{"formula": "HgGa2SeS3", "sg": "P2", "xc": "optB86b-vdW", "ρ [g/cm^3]": 5.22, "energy relative to competing phases [meV/atom]": 3}
{"formula": "Si: silicon with 1 Al added and 3 Si removed, in charge state +1, structure 464ad7", "xc": "PBEsol", "total energy change from the initial state [eV]": -0.54}
{"formula": "ScPd3H", "sg": "Pm-3m", "xc": "r2SCAN+rVV10", "ρ [g/cm^3]": 9.43, "energy relative to competing phases [meV/atom]": -21, "atomization energy per atom [eV per atom]": 4.69, "N(EF) [per eV per atom]": 0.09}
{"formula": "Ba2RhAg", "sg": "Amm2", "xc": "r²SCAN", "magnetic moment per atom [μB per atom]": 0.0}